K2ScPuTe4 (space group P2/m) by r2SCAN+rVV10 => hole effective mass at 2° from the a axis 0.34 m0, m*h,b 1.4 m0, mh* (2° from c*) 4.5 m0
TlZnRhF6 (space group Imma) by DFT-r2SCAN => m*h,b 1.9 m0
C16H14CuIN2S3 (space group P-1) by r2SCAN+rVV10 => hole mass along the a-axis 9.5 m0
CsSrPrBr6 (space group P-31c) by r2SCAN+rVV10 => hole effective mass in the ab plane 11 m0, c-axis hole effective mass 2.0 m0
Li3AuO2 (space group P42/mnm) by DFT-r2SCAN => hole effective mass in the ab plane 3.1 m0, c-axis hole effective mass 3.2 m0
NaAg5Cl12 (space group P-1) by r2SCAN+rVV10 => hole eff. mass (15° from [111]) 10 m0, hole eff. mass (12° from [11−1]) 19 m0
C14H8Cl2CuO4 (space group P21/c) by r2SCAN+rVV10 => m*h,b 2.9 m0, hole eff. mass (15° from [10−1]) 11 m0
K2FePt2O6 (space group C2/m) by r2SCAN+U => hole mass along the a-axis 20 m0
C24H30B2N2O2 (space group P-1) by r2SCAN+rVV10 => hole band mass in a direction inclined at 5° to [001] 9.8 m0, hole effective mass at 13° from the a axis 48 m0
PdSiS3 (space group C2/m) by r2SCAN+rVV10 => hole eff. mass (6° from [10−1]) 1.4 m0, m*h,b 2.3 m0, mh* (22° from c*) 4.1 m0
Cd2Ge3O8 (space group C2/m) by DFT-r2SCAN => m*h,b 1.2 m0, hole effective mass at 2° from the a axis 2.1 m0, mh* (2° from c*) 32 m0
Cs2RbHg2F7 (space group I4/mmm) by DFT-r2SCAN => hole effective mass in the ab plane 1.1 m0
Mg3MnO4 (space group Pmmm) by r2SCAN+U => m*h,b 1.9 m0, hole mass along the a-axis 2.5 m0, c-axis hole effective mass 3.4 m0
HI3O8 (space group P21/c) by r2SCAN+rVV10 => m*h,b 1.9 m0, hole effective mass at 16° from the a axis 2.3 m0, mh* (16° from c*) 6.0 m0
Ca2MgCl6 (space group C2/m) by r2SCAN+rVV10 => hole eff. mass (6° from [10−1]) 0.79 m0, mh* (24° from c*) 4.2 m0, m*h,b 4.2 m0
MnGa2AlS6 (space group C2/c) by DFT-r2SCAN => hole eff. mass (6° from [101]) 1.1 m0, m*h,b 5.2 m0, hole eff. mass (26° from [10−1]) 6.2 m0